GFN1-xTB (tight binding) run on Ga3Al2As5 (I-4m2) finished: volume = 23.1 Å³ per atom
PBEsol run on ordered In0.4Al0.6As0.4Sb0.6 (R3m, #160) finished: bulk modulus = 54 GPa